Computed values

| Compound | Case | Method | Remark | +2/0 trap level above the silicon valence band edge [eV] |
|---|---|---|---|---|
| Si-site vacancy near SiO2 on Si(001), model #3 | depth 2.0 Å in Si (interface 2), site coordinated by 4 Si | HISS | one site in one model; one charge is only metastable; a nearby site is lower; a lower state of another sort isn't counted; the defect moves or rebonds away from this site; includes a wider rearrangement of the stack; not converged with the cell's size; the same calculation in HSE06 missed its lab check | -0.80 |